Relaxed structures from a DFT study of these cases:
- MoO2Cl2 adsorbed on a full inhibitor layer of 1-octanethiol (bound by OctSH → C8H17S* + ½ H2; 5.6 per nm²) on bare TiN(100)
- the reaction MoO2Cl2 → MoO2Cl* + Cl* at a full inhibitor layer of 1-octanethiol (bound by OctSH → C8H17S* + ½ H2; 5.6 per nm²) on bare TiN(100)
- the reaction [C8H17S]* + MoO2Cl2 → Cl* + [C8H17S]MoO2Cl at a full inhibitor layer of 1-octanethiol (bound by OctSH → C8H17S* + ½ H2; 5.6 per nm²) on bare TiN(100)
- MoO2Cl2 adsorbed on a full inhibitor layer of 1-octanethiol (bound by OctSH → C8H17S* + ½ H2; 5.6 per nm²), less one molecule per cell, on bare TiN(100)
- the reaction [C8H17S]* + MoO2Cl2 → Cl* + [C8H17S]MoO2Cl* at a full inhibitor layer of 1-octanethiol (bound by OctSH → C8H17S* + ½ H2; 5.6 per nm²), less one molecule per cell, on bare TiN(100)

They can include metastable forms and reference structures, such as a clean host or a free molecule. Learned potentials proposed many of the starting structures, and made any amorphous part.

A slab (C80Cl2H170MoN80O2S10Ti80), relaxed in r2SCAN+rVV10 with the first 80 atoms held:
425
Lattice="13.3585 0 0 0 13.3585 0 0 0 35" pbc="T T F"
N 0 0 6
N 6.679 0 6
Ti 4.676 0.668 6
Ti 11.355 0.668 6
N 2.672 1.336 6
N 9.351 1.336 6
Ti 0.668 2.004 6
Ti 7.347 2.004 6
N 5.343 2.672 6
N 12.023 2.672 6
Ti 3.34 3.34 6
Ti 10.019 3.34 6
N 1.336 4.008 6
N 8.015 4.008 6
Ti 6.011 4.676 6
Ti 12.691 4.676 6
N 4.008 5.343 6
N 10.687 5.343 6
Ti 2.004 6.011 6
Ti 8.683 6.011 6
N 0 6.679 6
N 6.679 6.679 6
Ti 4.676 7.347 6
Ti 11.355 7.347 6
N 2.672 8.015 6
N 9.351 8.015 6
Ti 0.668 8.683 6
Ti 7.347 8.683 6
N 5.343 9.351 6
N 12.023 9.351 6
Ti 3.34 10.019 6
Ti 10.019 10.019 6
N 1.336 10.687 6
N 8.015 10.687 6
Ti 6.011 11.355 6
Ti 12.691 11.355 6
N 4.008 12.023 6
N 10.687 12.023 6
Ti 2.004 12.691 6
Ti 8.683 12.691 6
Ti 0 0 8.112
Ti 6.679 0 8.112
N 4.676 0.668 8.112
N 11.355 0.668 8.112
Ti 2.672 1.336 8.112
Ti 9.351 1.336 8.112
N 0.668 2.004 8.112
N 7.347 2.004 8.112
Ti 5.343 2.672 8.112
Ti 12.023 2.672 8.112
N 3.34 3.34 8.112
N 10.019 3.34 8.112
Ti 1.336 4.008 8.112
Ti 8.015 4.008 8.112
N 6.011 4.676 8.112
N 12.691 4.676 8.112
Ti 4.008 5.343 8.112
Ti 10.687 5.343 8.112
N 2.004 6.011 8.112
N 8.683 6.011 8.112
Ti 0 6.679 8.112
Ti 6.679 6.679 8.112
N 4.676 7.347 8.112
N 11.355 7.347 8.112
Ti 2.672 8.015 8.112
Ti 9.351 8.015 8.112
N 0.668 8.683 8.112
N 7.347 8.683 8.112
Ti 5.343 9.351 8.112
Ti 12.023 9.351 8.112
N 3.34 10.019 8.112
N 10.019 10.019 8.112
Ti 1.336 10.687 8.112
Ti 8.015 10.687 8.112
N 6.011 11.355 8.112
N 12.691 11.355 8.112
Ti 4.008 12.023 8.112
Ti 10.687 12.023 8.112
N 2.004 12.691 8.112
N 8.683 12.691 8.112
Ti 4.662 0.661 10.236
Ti 11.366 0.674 10.224
Ti 0.654 1.997 10.236
Ti 7.359 2.009 10.224
Ti 3.352 3.345 10.224
Ti 10.005 3.333 10.237
Ti 5.998 4.669 10.236
Ti 12.702 4.681 10.224
Ti 1.99 6.005 10.236
Ti 8.695 6.018 10.224
Ti 11.341 7.341 10.237
Ti 4.688 7.353 10.224
Ti 0.68 8.689 10.224
Ti 7.334 8.677 10.236
Ti 3.326 10.012 10.236
Ti 10.031 10.025 10.224
Ti 12.677 11.348 10.237
Ti 6.024 11.361 10.224
Ti 2.016 12.696 10.224
Ti 8.67 12.684 10.237
N 6.673 0.009 10.269
N 2.665 1.344 10.269
N 9.354 1.327 10.266
N 5.347 2.662 10.266
N 12.016 2.681 10.269
N 1.339 3.998 10.266
N 8.009 4.016 10.269
N 10.69 5.334 10.266
N 4.001 5.352 10.268
N 6.683 6.67 10.266
N 13.352 6.688 10.269
N 2.675 8.005 10.266
N 9.345 8.024 10.269
N 12.026 9.342 10.266
N 5.337 9.36 10.268
N 1.329 10.696 10.269
N 8.019 10.678 10.266
N 4.011 12.013 10.266
N 10.68 12.032 10.269
N 0.003 13.349 10.266
N 4.608 0.632 12.292
N 11.415 0.697 12.256
N 0.601 1.968 12.292
N 7.407 2.034 12.257
N 9.953 3.305 12.293
N 3.4 3.369 12.256
N 5.945 4.64 12.293
N 12.751 4.705 12.255
N 1.936 5.976 12.291
N 8.744 6.041 12.254
N 11.288 7.313 12.293
N 4.736 7.376 12.255
N 7.281 8.648 12.293
N 0.728 8.712 12.255
N 3.272 9.983 12.291
N 10.079 10.048 12.256
N 12.624 11.32 12.293
N 6.071 11.384 12.257
N 2.064 12.72 12.255
N 8.617 12.656 12.294
Ti 6.671 0.025 12.373
Ti 9.365 1.317 12.376
Ti 2.662 1.361 12.372
Ti 5.357 2.651 12.375
Ti 12.013 2.697 12.373
Ti 1.35 3.987 12.374
Ti 8.006 4.033 12.372
Ti 10.701 5.324 12.375
Ti 3.999 5.368 12.372
Ti 6.693 6.66 12.374
Ti 13.349 6.705 12.372
Ti 2.685 7.995 12.373
Ti 9.342 8.041 12.373
Ti 12.036 9.331 12.375
Ti 5.335 9.375 12.372
Ti 1.326 10.712 12.372
Ti 8.029 10.667 12.376
Ti 4.021 12.002 12.374
Ti 10.677 12.049 12.373
Ti 0.014 13.338 12.375
S 10.241 0.161 14.512
S 6.226 1.482 14.51
S 2.223 2.823 14.509
S 11.577 4.167 14.511
S 7.569 5.503 14.505
S 3.558 6.828 14.506
S 12.912 8.173 14.509
S 8.904 9.509 14.514
S 4.892 10.829 14.509
S 0.889 12.176 14.509
H 4.271 0.21 15.146
H 0.266 1.561 15.163
H 9.624 2.907 15.176
H 5.612 4.24 15.15
H 1.601 5.564 15.155
H 10.958 6.912 15.172
H 6.951 8.245 15.174
H 2.938 9.557 15.152
H 12.293 10.916 15.169
H 8.288 12.259 15.176
C 4.957 0.885 15.67
C 0.956 2.239 15.678
C 10.313 3.589 15.686
C 6.301 4.916 15.67
C 2.29 6.241 15.672
C 11.648 7.592 15.684
C 7.64 8.925 15.688
C 3.624 10.234 15.672
C 12.983 11.595 15.682
C 8.977 12.941 15.687
H 8.401 0.46 15.988
H 4.377 1.758 15.979
H 0.381 3.117 15.982
H 9.737 4.468 15.985
H 5.725 5.791 15.978
H 1.714 7.118 15.978
H 11.072 8.471 15.985
H 7.064 9.803 15.991
H 3.046 11.108 15.979
H 12.408 12.473 15.985
H 2.115 0.654 16.545
H 7.472 3.335 16.526
H 3.451 4.657 16.535
H 4.789 8.65 16.533
H 6.125 12.66 16.526
H 11.477 2.013 16.562
H 12.812 6.014 16.553
H 8.812 7.349 16.553
H 0.786 10.013 16.55
H 10.145 11.366 16.56
C 5.597 0.199 16.866
C 1.6 1.561 16.878
C 10.959 2.92 16.89
C 6.944 4.231 16.865
C 2.935 5.562 16.87
C 12.295 6.92 16.884
C 8.287 8.25 16.887
C 4.268 9.553 16.87
C 0.27 10.92 16.882
C 9.624 12.27 16.889
H 6.354 0.867 17.295
H 2.367 2.227 17.292
H 11.724 3.591 17.3
H 7.699 4.901 17.295
H 3.701 6.228 17.286
H 13.061 7.589 17.295
H 9.046 8.922 17.307
H 5.031 10.22 17.289
H 1.037 11.587 17.294
H 10.386 12.942 17.304
H 5.186 3.174 17.534
H 3.841 12.5 17.543
H 13.198 0.53 17.584
H 9.204 1.885 17.599
H 1.176 4.526 17.573
H 10.541 5.883 17.595
H 6.533 7.2 17.578
H 2.511 8.509 17.567
H 11.871 9.886 17.59
H 7.869 11.228 17.591
C 5.936 3.863 17.946
C 4.591 13.191 17.95
C 0.599 1.22 17.975
C 9.959 2.581 17.988
C 1.934 5.216 17.967
C 11.297 6.578 17.984
C 7.285 7.892 17.979
C 3.266 9.2 17.963
C 12.629 10.578 17.98
C 8.623 11.923 17.985
H 4.04 0.731 18.249
H 5.385 4.761 18.249
H 0.059 2.128 18.268
H 9.413 3.488 18.274
H 1.393 6.122 18.262
H 10.752 7.484 18.274
H 6.735 8.793 18.276
H 2.721 10.104 18.258
H 12.087 11.486 18.271
H 8.075 12.827 18.276
H 11.152 1.065 18.945
H 7.133 2.333 18.876
H 3.123 3.687 18.907
H 12.494 5.061 18.933
H 8.489 6.372 18.916
H 4.458 7.673 18.907
H 0.461 9.055 18.929
H 9.821 10.406 18.934
H 5.784 11.662 18.89
H 1.786 13.05 18.921
C 1.257 0.61 19.205
C 10.617 1.981 19.224
C 6.586 3.237 19.171
C 2.595 4.603 19.194
C 11.959 5.975 19.215
C 7.942 7.276 19.207
C 3.925 8.588 19.192
C 13.288 9.972 19.212
C 9.281 11.317 19.217
C 5.246 12.573 19.178
H 2.031 1.298 19.574
H 11.385 2.676 19.592
H 7.342 3.928 19.567
H 3.368 5.291 19.563
H 12.729 6.67 19.581
H 8.699 7.972 19.594
H 4.695 9.278 19.564
H 0.7 10.663 19.58
H 10.044 12.013 19.593
H 6.011 13.264 19.557
H 4.832 2.211 19.883
H 6.198 6.247 19.936
H 3.498 11.561 19.929
H 8.871 0.981 19.985
H 0.847 3.608 19.961
H 10.221 4.969 19.987
H 2.177 7.589 19.953
H 11.542 8.973 19.977
H 7.537 10.303 19.966
H 12.867 12.975 19.971
C 0.282 0.307 20.334
C 5.597 2.896 20.275
C 1.622 4.297 20.324
C 10.988 5.668 20.347
C 6.96 6.938 20.321
C 2.95 8.279 20.319
C 12.313 9.667 20.34
C 8.301 10.998 20.338
C 4.267 12.254 20.299
C 9.64 1.675 20.351
H 13.114 1.227 20.613
H 9.107 2.594 20.626
H 5.061 3.805 20.57
H 1.096 5.217 20.606
H 10.453 6.584 20.623
H 6.42 7.846 20.614
H 2.421 9.198 20.6
H 11.782 10.585 20.616
H 7.764 11.912 20.618
H 3.733 13.169 20.58
H 6.763 1.351 21.218
H 10.821 0.158 21.315
H 2.796 2.768 21.28
H 12.18 4.157 21.31
H 8.153 5.411 21.261
H 4.126 6.753 21.279
H 0.134 8.148 21.306
H 9.485 9.48 21.302
H 5.438 10.726 21.264
H 1.458 12.141 21.297
C 6.245 2.275 21.503
C 4.928 11.658 21.534
C 10.3 1.084 21.588
C 2.288 3.699 21.556
C 11.66 5.084 21.582
C 7.616 6.323 21.55
C 3.611 7.681 21.553
C 12.975 9.076 21.577
C 8.96 10.404 21.575
C 0.945 13.071 21.569
H 1.729 0.395 21.922
H 11.078 1.771 21.948
H 7.024 2.95 21.881
H 3.077 4.378 21.906
H 12.441 5.774 21.927
H 8.381 7.011 21.934
H 4.395 8.363 21.91
H 0.398 9.763 21.93
H 9.735 11.093 21.938
H 5.716 12.339 21.883
H 4.46 1.329 22.238
H 8.529 0.136 22.342
H 0.518 2.767 22.333
H 5.851 5.332 22.263
H 1.841 6.738 22.317
H 11.211 8.127 22.345
H 7.196 9.441 22.326
H 3.157 10.728 22.313
H 12.535 12.13 22.339
H 9.91 4.124 22.372
C 5.256 1.98 22.621
C 9.32 0.797 22.718
C 1.316 3.428 22.696
C 10.695 4.804 22.725
C 6.629 5.995 22.663
C 2.633 7.403 22.687
C 11.998 8.798 22.711
C 7.978 10.114 22.701
C 3.954 11.392 22.674
C 13.326 12.797 22.704
H 4.766 2.913 22.918
H 3.46 12.331 22.947
H 12.825 0.372 22.979
H 8.823 1.729 23.01
H 0.822 4.365 22.975
H 10.183 5.733 22.999
H 6.113 6.914 22.963
H 2.133 8.337 22.965
H 11.492 9.731 22.984
H 7.466 11.043 22.977
H 6.348 0.373 23.601
H 7.776 4.415 23.622
H 2.439 1.856 23.688
H 11.853 3.262 23.722
H 3.768 5.838 23.679
H 13.137 7.243 23.711
H 9.112 8.556 23.703
H 5.086 9.831 23.674
H 1.099 11.235 23.703
H 10.466 12.588 23.692
C 5.899 1.34 23.841
C 9.966 0.169 23.945
C 1.965 2.811 23.927
C 7.269 5.347 23.883
C 3.279 6.785 23.919
C 12.647 8.192 23.946
C 8.621 9.504 23.938
C 4.602 10.783 23.909
C 0.615 12.186 23.939
C 11.361 4.209 23.958
H 6.697 1.982 24.222
H 2.737 3.466 24.338
H 8.017 6.006 24.333
H 4.04 7.448 24.34
H 5.365 11.447 24.322
H 10.713 0.837 24.381
H 12.123 4.884 24.357
H 0.048 8.86 24.361
H 9.378 10.172 24.357
H 1.379 12.85 24.352
H 5.175 1.186 24.644
H 6.526 5.115 24.649
H 1.229 2.631 24.714
H 10.631 4.016 24.746
H 2.54 6.591 24.7
H 11.909 8 24.729
H 7.88 9.312 24.717
H 3.864 10.597 24.693
H 13.236 12 24.723
H 9.223 13.314 24.716
O 8.684 2.742 25.755
O 6.189 3.232 26.761
Cl 7.204 0.152 27.041
Mo 7.617 2.377 27.008
Cl 8.532 2.988 28.978

A slab (C80Cl2H170MoN80O2S10Ti80), relaxed in r2SCAN+rVV10 with the first 80 atoms held:
425
Lattice="13.3585 0 0 0 13.3585 0 0 0 35" pbc="T T F"
N 0 0 6
N 6.679 0 6
Ti 4.676 0.668 6
Ti 11.355 0.668 6
N 2.672 1.336 6
N 9.351 1.336 6
Ti 0.668 2.004 6
Ti 7.347 2.004 6
N 5.343 2.672 6
N 12.023 2.672 6
Ti 3.34 3.34 6
Ti 10.019 3.34 6
N 1.336 4.008 6
N 8.015 4.008 6
Ti 6.011 4.676 6
Ti 12.691 4.676 6
N 4.008 5.343 6
N 10.687 5.343 6
Ti 2.004 6.011 6
Ti 8.683 6.011 6
N 0 6.679 6
N 6.679 6.679 6
Ti 4.676 7.347 6
Ti 11.355 7.347 6
N 2.672 8.015 6
N 9.351 8.015 6
Ti 0.668 8.683 6
Ti 7.347 8.683 6
N 5.343 9.351 6
N 12.023 9.351 6
Ti 3.34 10.019 6
Ti 10.019 10.019 6
N 1.336 10.687 6
N 8.015 10.687 6
Ti 6.011 11.355 6
Ti 12.691 11.355 6
N 4.008 12.023 6
N 10.687 12.023 6
Ti 2.004 12.691 6
Ti 8.683 12.691 6
Ti 0 0 8.112
Ti 6.679 0 8.112
N 4.676 0.668 8.112
N 11.355 0.668 8.112
Ti 2.672 1.336 8.112
Ti 9.351 1.336 8.112
N 0.668 2.004 8.112
N 7.347 2.004 8.112
Ti 5.343 2.672 8.112
Ti 12.023 2.672 8.112
N 3.34 3.34 8.112
N 10.019 3.34 8.112
Ti 1.336 4.008 8.112
Ti 8.015 4.008 8.112
N 6.011 4.676 8.112
N 12.691 4.676 8.112
Ti 4.008 5.343 8.112
Ti 10.687 5.343 8.112
N 2.004 6.011 8.112
N 8.683 6.011 8.112
Ti 0 6.679 8.112
Ti 6.679 6.679 8.112
N 4.676 7.347 8.112
N 11.355 7.347 8.112
Ti 2.672 8.015 8.112
Ti 9.351 8.015 8.112
N 0.668 8.683 8.112
N 7.347 8.683 8.112
Ti 5.343 9.351 8.112
Ti 12.023 9.351 8.112
N 3.34 10.019 8.112
N 10.019 10.019 8.112
Ti 1.336 10.687 8.112
Ti 8.015 10.687 8.112
N 6.011 11.355 8.112
N 12.691 11.355 8.112
Ti 4.008 12.023 8.112
Ti 10.687 12.023 8.112
N 2.004 12.691 8.112
N 8.683 12.691 8.112
Ti 4.662 0.662 10.236
Ti 11.365 0.673 10.225
Ti 0.655 1.998 10.236
Ti 7.358 2.009 10.226
Ti 3.351 3.345 10.226
Ti 10.005 3.334 10.236
Ti 5.998 4.67 10.236
Ti 12.701 4.681 10.225
Ti 1.99 6.005 10.236
Ti 8.694 6.017 10.225
Ti 11.341 7.341 10.236
Ti 4.687 7.352 10.225
Ti 0.679 8.688 10.225
Ti 7.334 8.677 10.236
Ti 3.326 10.013 10.236
Ti 10.03 10.024 10.225
Ti 12.677 11.349 10.236
Ti 6.022 11.36 10.225
Ti 2.015 12.696 10.225
Ti 8.669 12.685 10.236
N 6.673 0.008 10.269
N 2.665 1.344 10.269
N 9.354 1.327 10.267
N 5.346 2.663 10.267
N 12.016 2.68 10.269
N 1.339 3.998 10.267
N 8.009 4.016 10.27
N 10.69 5.334 10.267
N 4.001 5.351 10.269
N 6.682 6.67 10.267
N 13.352 6.687 10.269
N 2.675 8.006 10.267
N 9.344 8.023 10.269
N 12.026 9.342 10.266
N 5.337 9.359 10.269
N 1.33 10.695 10.269
N 8.018 10.678 10.267
N 4.011 12.014 10.267
N 10.68 12.031 10.269
N 0.003 13.349 10.266
N 4.609 0.633 12.293
N 11.414 0.696 12.258
N 0.601 1.968 12.291
N 7.406 2.033 12.259
N 9.952 3.304 12.293
N 3.399 3.369 12.26
N 5.945 4.641 12.294
N 12.75 4.704 12.258
N 1.937 5.976 12.292
N 8.742 6.04 12.258
N 11.288 7.312 12.292
N 4.735 7.376 12.259
N 7.281 8.648 12.293
N 0.728 8.712 12.258
N 3.273 9.984 12.293
N 10.078 10.048 12.257
N 12.623 11.319 12.291
N 6.071 11.384 12.257
N 2.063 12.719 12.258
N 8.616 12.656 12.293
Ti 6.669 0.025 12.374
Ti 9.363 1.315 12.377
Ti 2.662 1.36 12.373
Ti 5.356 2.651 12.378
Ti 12.012 2.696 12.373
Ti 1.349 3.986 12.376
Ti 8.005 4.033 12.374
Ti 10.699 5.322 12.377
Ti 3.998 5.368 12.373
Ti 6.692 6.659 12.378
Ti 13.348 6.703 12.372
Ti 2.684 7.994 12.376
Ti 9.341 8.04 12.373
Ti 12.035 9.33 12.376
Ti 5.334 9.376 12.373
Ti 1.326 10.71 12.373
Ti 8.028 10.667 12.377
Ti 4.02 12.003 12.376
Ti 10.677 12.047 12.373
Ti 0.013 13.337 12.376
S 10.239 0.156 14.512
S 6.23 1.492 14.518
S 2.219 2.814 14.513
S 11.574 4.16 14.514
S 7.567 5.502 14.516
S 3.555 6.829 14.513
S 12.909 8.167 14.51
S 8.904 9.51 14.513
S 4.895 10.845 14.511
S 0.885 12.169 14.51
H 4.279 0.228 15.183
H 0.266 1.542 15.158
H 9.62 2.899 15.175
H 5.616 4.241 15.183
H 1.602 5.559 15.156
H 10.954 6.905 15.167
H 6.952 8.25 15.181
H 2.942 9.582 15.166
H 12.29 10.903 15.163
H 8.286 12.254 15.177
C 4.968 0.911 15.694
C 0.952 2.221 15.678
C 10.31 3.579 15.687
C 6.305 4.925 15.693
C 2.288 6.236 15.677
C 11.644 7.585 15.681
C 7.641 8.934 15.69
C 3.631 10.261 15.681
C 12.978 11.582 15.679
C 8.976 12.936 15.688
H 8.4 0.455 15.989
H 4.39 1.788 15.996
H 0.372 3.094 15.984
H 9.734 4.457 15.989
H 5.728 5.803 15.993
H 1.709 7.11 15.985
H 11.068 8.462 15.985
H 7.064 9.813 15.988
H 3.054 11.137 15.988
H 12.401 12.458 15.983
H 2.12 0.64 16.539
H 3.461 4.656 16.533
H 12.807 6.002 16.546
H 4.806 8.684 16.54
H 0.784 10 16.543
H 11.473 1.999 16.557
H 7.476 3.352 16.566
H 8.809 7.361 16.566
H 10.143 11.359 16.558
H 6.141 12.696 16.564
C 5.614 0.237 16.896
C 1.594 1.539 16.876
C 10.954 2.904 16.888
C 6.95 4.254 16.896
C 2.929 5.55 16.873
C 12.288 6.907 16.88
C 8.287 8.266 16.894
C 4.275 9.58 16.878
C 0.263 10.903 16.878
C 9.622 12.263 16.889
H 6.371 0.911 17.316
H 2.353 2.209 17.3
H 11.718 3.573 17.305
H 7.709 4.928 17.314
H 3.682 6.221 17.305
H 13.053 7.575 17.297
H 9.049 8.939 17.307
H 5.029 10.253 17.307
H 1.026 11.571 17.297
H 10.386 12.934 17.303
H 1.176 4.483 17.54
H 2.523 8.516 17.548
H 13.199 0.484 17.561
H 9.197 1.863 17.587
H 5.198 3.202 17.589
H 10.532 5.866 17.58
H 6.534 7.222 17.596
H 11.865 9.86 17.573
H 7.87 11.219 17.593
H 3.862 12.541 17.584
C 0.59 1.178 17.964
C 9.951 2.557 17.983
C 5.946 3.901 17.988
C 1.921 5.177 17.953
C 11.287 6.559 17.975
C 7.285 7.921 17.989
C 3.268 9.209 17.96
C 12.619 10.552 17.97
C 8.622 11.916 17.985
C 4.61 13.237 17.986
H 4.057 0.778 18.28
H 0.037 2.078 18.259
H 9.404 3.462 18.273
H 5.393 4.802 18.277
H 1.364 6.073 18.252
H 10.741 7.464 18.268
H 6.734 8.825 18.275
H 2.713 10.105 18.261
H 12.073 11.456 18.264
H 8.073 12.82 18.274
H 11.144 1.037 18.934
H 7.147 2.388 18.941
H 3.121 3.654 18.891
H 12.481 5.035 18.918
H 8.487 6.412 18.944
H 4.475 7.688 18.892
H 0.452 9.026 18.914
H 9.822 10.403 18.936
H 5.817 11.722 18.928
H 1.785 13.014 18.91
C 1.246 0.567 19.195
C 10.608 1.951 19.216
C 6.602 3.297 19.223
C 2.573 4.558 19.182
C 11.946 5.949 19.204
C 7.943 7.322 19.225
C 3.921 8.587 19.187
C 13.277 9.94 19.2
C 9.283 11.314 19.218
C 5.266 12.625 19.217
H 2.01 1.26 19.572
H 11.374 2.645 19.589
H 7.36 3.996 19.602
H 3.329 5.254 19.571
H 12.714 6.641 19.577
H 8.703 8.021 19.599
H 4.67 9.284 19.586
H 0.686 10.631 19.574
H 10.047 12.012 19.589
H 6.02 13.324 19.605
H 0.831 3.522 19.912
H 2.176 7.541 19.891
H 3.526 11.586 19.943
H 12.86 12.91 19.946
H 8.865 0.94 19.973
H 4.863 2.269 19.968
H 10.204 4.938 19.963
H 6.207 6.296 19.977
H 11.531 8.933 19.957
H 7.547 10.296 19.98
C 0.266 0.248 20.316
C 9.629 1.639 20.339
C 5.62 2.974 20.34
C 1.588 4.223 20.293
C 10.971 5.636 20.33
C 6.965 7.001 20.347
C 2.931 8.235 20.287
C 12.3 9.627 20.325
C 8.308 11 20.344
C 4.283 12.283 20.329
H 13.086 1.162 20.594
H 9.09 2.554 20.613
H 5.072 3.885 20.612
H 1.04 5.13 20.572
H 10.434 6.551 20.607
H 6.419 7.91 20.624
H 2.381 9.138 20.579
H 11.766 10.543 20.605
H 7.764 11.913 20.617
H 3.735 13.188 20.618
H 4.12 6.71 21.236
H 10.818 0.131 21.312
H 6.807 1.47 21.321
H 2.773 2.707 21.262
H 12.161 4.123 21.293
H 8.18 5.504 21.301
H 0.123 8.106 21.285
H 9.505 9.499 21.316
H 5.488 10.771 21.275
H 1.451 12.091 21.285
C 2.245 3.63 21.532
C 3.577 7.62 21.52
C 10.29 1.055 21.58
C 6.278 2.394 21.585
C 11.635 5.046 21.566
C 7.634 6.413 21.582
C 12.962 9.032 21.56
C 8.976 10.421 21.583
C 4.939 11.676 21.562
C 0.927 13.016 21.555
H 1.702 0.348 21.914
H 11.064 1.748 21.937
H 7.049 3.089 21.943
H 3.018 4.321 21.893
H 12.409 5.738 21.925
H 4.335 8.31 21.915
H 0.383 9.718 21.917
H 9.747 11.119 21.936
H 8.394 7.116 21.951
H 5.694 12.373 21.95
H 1.806 6.622 22.212
H 8.534 0.086 22.342
H 4.519 1.425 22.343
H 0.483 2.665 22.288
H 9.88 4.074 22.323
H 5.893 5.402 22.324
H 11.2 8.075 22.324
H 3.185 10.659 22.267
H 12.522 12.057 22.314
H 7.228 9.444 22.358
C 2.575 7.291 22.618
C 9.31 0.769 22.709
C 5.293 2.111 22.711
C 1.262 3.343 22.658
C 10.655 4.756 22.694
C 6.662 6.085 22.707
C 11.985 8.748 22.693
C 8.001 10.135 22.718
C 3.95 11.337 22.669
C 13.304 12.732 22.684
H 0.747 4.272 22.927
H 2.052 8.207 22.911
H 12.793 0.303 22.955
H 8.791 1.696 22.976
H 4.772 3.038 22.972
H 10.135 5.682 22.962
H 6.131 6.997 23.006
H 11.476 9.679 22.966
H 7.477 11.06 22.981
H 3.417 12.247 22.963
H 3.728 5.727 23.596
H 5.113 9.778 23.641
H 6.441 0.579 23.74
H 2.414 1.805 23.673
H 11.808 3.219 23.708
H 7.866 4.549 23.657
H 13.128 7.196 23.695
H 9.157 8.605 23.74
H 1.092 11.185 23.69
H 10.467 12.594 23.723
C 3.204 6.654 23.848
C 1.908 2.747 23.901
C 11.303 4.161 23.937
C 7.332 5.465 23.924
C 12.634 8.143 23.929
C 4.591 10.704 23.896
C 0.592 12.129 23.923
C 9.961 0.177 23.951
C 5.937 1.525 23.96
C 8.661 9.554 23.96
H 2.654 3.427 24.32
H 3.935 7.332 24.298
H 0.031 8.812 24.348
H 5.325 11.377 24.349
H 1.344 12.803 24.342
H 10.708 0.858 24.367
H 6.684 2.208 24.374
H 12.049 4.841 24.356
H 8.057 6.152 24.369
H 9.418 10.235 24.359
H 2.451 6.42 24.604
H 5.194 1.335 24.738
H 1.167 2.549 24.679
H 10.561 3.962 24.713
H 6.601 5.21 24.694
H 11.896 7.948 24.711
H 7.93 9.373 24.75
H 3.846 10.465 24.658
H 13.211 11.931 24.702
H 9.222 13.337 24.731
Cl 5.931 7.902 26.384
Cl 4.457 4.489 26.547
O 2.878 7.236 27.271
Mo 4.417 6.577 27.42
O 4.789 6.495 29.054
